Compound, Symmetry, Theory, Result
Ni₈Rh₂Zn, C2/m, r2SCAN meta-GGA, E_f 0.0 eV atom⁻¹
GaAl₅, P3̄m1, r2SCAN meta-GGA, bare conduction-electron plasma energy Ep 11.39 eV; lowest plasmon energy ħω_pl 15.39 eV; plasmonic figure of merit −ε′/ε″ at 633 nm 1.9; total solar absorptance of an opaque surface 9 %; light transmittance τv of a 10 nm layer 7 %; width of the hyperbolic region 0.00 eV
Sr₂Pd₃Sn₄, Fmmm, r2SCAN meta-GGA, real permittivity ε′ at 633 nm -5.5; imaginary part of the dielectric constant at a wavelength of 633 nm 22
ScNi₃Si₂, P6/mmm, r2SCAN meta-GGA, incompressibility 177 GPa
skutterudite EuRu₄Sb₁₂, -, r2SCAN meta-GGA, fractional change in magnetic moment per fractional change in volume 0.44; B 101 GPa
WMnPt₂, P4/mmm, r2SCAN meta-GGA, density of states at the Fermi level with spin-orbit coupling 0.60 per eV per atom; cohesive energy with SOC 5.72 eV atom⁻¹
EuAu₂GaAl, P4/nmm, r2SCAN meta-GGA, calculated Eg 0.0 eV
Ba₂PdPt₂, Immm, r2SCAN meta-GGA, E_f -0.8 eV atom⁻¹
TaIrSe₄, Cm, r²SCAN+rVV10, "in-plane electron mass 0.41 m₀; electron effective mass mn* (density of states) 1.1 m₀; Nc at 300 K 2.8e+19 cm⁻³; energy distance from the lowest conduction band to the next 1.00 eV; hole effective mass mh* 1.2 m₀; in-plane hole effective mass m*h,∥ 1.5 m₀"
C₁₄H₁₈N₂O₅Zn, C2/c, r²SCAN+rVV10, dE_g/dP -72.8 meV/GPa; calculated slope of Eg versus the natural logarithm of volume 2.29 eV; calculated derivative of the smallest direct gap with respect to ln V 2.29 eV; B 31.5 GPa
Pd2Zn5, P4/mbm, r2SCAN meta-GGA, Im ε_inter at ħω = 0.5 eV 43; Im ε_inter at ħω = 0.75 eV 22; Im ε_inter at ħω = 1 eV 19; Im ε_inter at ħω = 1.25 eV 12; Im ε_inter at ħω = 1.5 eV 9.2; Im ε_inter at ħω = 2 eV 10
Na₃MnSiO₄(CO₃), P2₁/m, HSE06 hybrid DFT, calculated Eg 3.4 eV